A surface Mo atom (bonded to H and 10 Mo, and to Si of the adsorbate; level with the adsorbate-free surface's top heavy atom; one of 2 alike) beside reacted SiH2(NHtBu)2 (split into C8H21N2Si (on Mo) and H (on Mo)) on bare Mo(110) (coverage 0.65 per nm²) was studied in PBEsol ΔSCF on r²SCAN+rVV10 geometries (remark: its lab check passed, but had no case like this; other products may be lower), where its core-level Mo 3d5/2 binding energy (from the Fermi level, calibrated to one measured line) equals 227.52 eV and its core-level Mo 3d5/2 binding-energy shift (relative to the substrate's own line) equals -0.38 eV.